YMgNi2Ge2 (space group P-3m1) was studied in DFT-r2SCAN, where its absorptive part of the interband relative permittivity at 3 eV equals 8.4 and its absorptive part of the interband relative permittivity at 5 eV equals 9.8.
Sr2Au2BiSb (space group P-6m2) was studied in r2SCAN+rVV10, where its absorptive part of the interband relative permittivity at 3 eV equals 13 and its absorptive part of the interband relative permittivity at 5 eV equals 5.9.
Within DFT-r2SCAN, Ti3PtN (space group R-3c) is found to have an absorptive part of the interband relative permittivity at 3 eV of 16 and an absorptive part of the interband relative permittivity at 5 eV of 10.
La2Ir4AuAs3 (space group P-4m2) was studied in DFT-r2SCAN, where its absorptive part of the interband relative permittivity at 3 eV equals 15 and its absorptive part of the interband relative permittivity at 5 eV equals 8.6.